First-principles data

When a Zn atom (neighbours O at 1.87, 1.89 and 1.90 Å; nearest metal In at 2.99 Å; 2.36 Å from the defect) at an O vacancy holding one H (charge 0; as H on metal; the missing O was bonded to 2 In and 1 Zn; nearest metals In at 1.9 Å, In at 2.2 Å, Zn at 2.4 Å, Ga at 3.4 Å and Ga at 3.6 Å) in amorphous InGaZnO4 is calculated with HSE06 on r2SCAN geometries (remark: a learned potential made the glass; it may ionize in a larger cell; this form is never the stable one in HSE06), the net s spin on the atom (in its PAW sphere) is 0.013 electrons, the net p spin on the atom (in its PAW sphere) is 0.019 electrons and the net d spin on the atom (in its PAW sphere) is 0.012 electrons. We ran LAK + Boltzmann transport with a constant relaxation time on Ge3PtSr [I4mm] (r2SCAN lattice parameters and atomic positions) (remark: the same calculation in r2SCAN missed its lab check on Hall coefficients for a constant mean free path) and found that its ordinary weak-field Hall coefficient at 295 K (negative if electron-like) (field along a) is 2.87 ×10⁻¹⁰ m³/C, its ordinary weak-field Hall coefficient at 295 K (negative if electron-like) (field along c) is 5.19 ×10⁻¹⁰ m³/C and its ordinary weak-field Hall coefficient at 295 K (negative if electron-like) (averaged over directions) is 3.64 ×10⁻¹⁰ m³/C. We ran r2SCAN on Ge [Fd-3m] (in uniaxial strain normal to (100), lateral lattice held) and found that its true tensile stress (at 18% tensile strain) is 15.5 GPa, its true tensile stress (at 21% tensile strain) is 16.6 GPa, its true tensile stress (at 24% tensile strain) is 17.5 GPa, its true tensile stress (at 27% tensile strain) is 18.1 GPa, its true tensile stress (at 30% tensile strain) is 18.3 GPa and its true tensile stress (at 33% tensile strain) is 18.2 GPa. When a vacancy of Ge in rutile GeO2 [P42/mnm] (in its lowest form at each charge) is calculated with DD-r2SCAN (remark: the same atoms are lower as another defect; a doubtful state; not checked against measurements), the relaxation volume (charge 0) is 9.2 Å³. When the gas-phase dissociative ionization e⁻ + CF3CF2CHF2 → n-C3F7 + H⁺ + 2 e⁻ (parent molecule: 1,1,1,2,2,3,3-heptafluoropropane) is calculated with ωB97M-V//ωB97X-D3(BJ), the thermochemical threshold energy at 0 K is 17.79 eV. We ran ωB97M-V/SMD//B3LYP-D4 on the Si(SiH3)3-H + H2O2 reaction (aqueous Si-H oxidation, cluster model of Si) (stepwise oxidative pathway, 1 M etchant, 3 added explicit waters) (remark: this method missed its lab check) and found that its electronic energy of the reactant complex relative to the separated reactants is -22.7 kJ/mol, its electronic energy of the first transition state relative to the separated reactants (Si-O forms and 2 H transfers) is 63.2 kJ/mol, its electronic energy of the intermediate relative to the separated reactants (adduct) is 64.1 kJ/mol, its electronic energy of the second transition state relative to the separated reactants (H-O forms, Si-H breaks and O-O breaks) is 106.1 kJ/mol and its electronic energy of the product complex relative to the separated reactants is -434.1 kJ/mol. We ran RPBE on r2SCAN geometries on Co migration by the vacancy mechanism in ZrN [Fm-3m] (on N's site, paired with a vacancy of N) (remark: the same calculation in r2SCAN missed its lab check) and found that its activation energy of diffusion at a fixed vacancy concentration is 2.67 eV. When the dissociation of adsorbed SiH2 into adsorbed SiH and H on Ir(111) is calculated with RPBE//rev-vdW-DF2 (remark: no saddle was found on the path), the energy of the proposed path's top above the adsorbed reactant is 0.00 eV. We ran r2SCAN+rVV10 on Pbcn-phase HfO2 with Ti substituting 18.8% of the cations (stress-free, Hf26Ti6O64 SQS supercell, one configuration) (remark: not checked against measurements) and found that its shortest edge of the pseudocubic cell is 4.840 Å, its middle edge of the pseudocubic cell is 5.140 Å and its longest edge of the pseudocubic cell is 5.671 Å. When the gas-phase reaction ZrCl3(NHiPr) → ZrCl3(NH2) + propene is calculated with PBE0-D3(BJ) (remark: not checked against measurements), the reaction enthalpy at 298 K is 89.2 kJ/mol and the reaction entropy at 298 K and 1 bar is 197 J/(mol K). When a vacancy of O next to a vacancy of O in cubic Y2O3 [Ia-3] (charge -1, spin 1/2, about C2 symmetry, nucleus: Y with 5 O at 2.23 to 2.33 Å, 3.56 Å from the atom with the most spin, mean of 2 alike) is calculated with DD-PBE0 on HSE06 geometries (remark: hardly checked against measurements for such a metal; the orbital term is left out, and may be large; the isotropic part lacks core polarization), the isotropic ⁸⁹Y hyperfine coupling a is 5.52 MHz and the axial ⁸⁹Y hyperfine coupling b (A∥ = a + 2b) is 0.66 MHz. We ran HSE06 on oxygen vacancy near the a-HfO2/a-InGaZnO4 interface (0.1 Å from interface 2 in a-InGaZnO4, coordinated by 2 Hf, 1 In and 1 Zn) (remark: one site in one model) and found that its net spin moment (charge state +2) is 0.00 μB and its shortest distance across the vacancy, Zn-In (charge state +2) is 3.03 Å. When an In atom (with a share of the trapped electrons; neighbours O at 2.11, 2.17, 2.19, 2.24 and 2.27 Å; nearest metal In at 2.75 Å; 6.0 Å from the defect) at an O vacancy holding one H (charge -1; as H on metal; the missing O was bonded to 4 Ga; nearest metals Ga at 1.7 Å, Ga at 2.0 Å, Ga at 2.2 Å, Ga at 2.2 Å and Ga at 3.3 Å) in amorphous indium-gallium oxide (1:2 In:Ga) is calculated with r2SCAN (remark: a learned potential made the glass; it may ionize in a larger cell; metals trap two of the electrons, and in HSE06 such forms are almost never as stable as charge +1), the gain of s electrons in the atom's sphere (relative to the same atom without the defect) is 0.06. We ran HISS on the As_N-V_Ga complex in wurtzite GaN [P63mc] (total magnetization (μB): 1 for q = 0, 0 for q = -1) (remark: the same atoms are lower as another defect; it has rearranged away from the named sites; one vibration describes it poorly; one charge is never the lowest (negative U); such values missed their lab check) and found that its Huang Rhys factor (charge 0, from the geometry of charge -1) is 51, its effective phonon energy (charge 0, along the 0/-1 configuration coordinate) is 29 meV, its Huang Rhys factor (charge -1, from the geometry of charge 0) is 58, its effective phonon energy (charge -1, along the 0/-1 configuration coordinate) is 22 meV and its emission width at 0 K (hole capture at charge -1) is 0.30 eV. When gas-phase negative ion formation via e⁻ + H2NO → HNO⁻ + H is calculated with ωB97M-V//ωB97X-D3(BJ) (remark: not checked against measurements), the thermochemical threshold energy at 0 K is 2.39 eV. We ran r2SCAN+rVV10 on the band of the bend of OH bonded to Si (one mode per cell) at the reacting site after the step O-H* + MoO2Cl2 → O-MoO2Cl* + HCl on silicon (100)-(2×1) surface with one OH group and one hydrogen atom per dimer and the groups lined up on one side of the row (in-plane cell area of 1.2 nm²) (remark: the product may have lower forms) and found that its share of the named motion in the band is 60 %.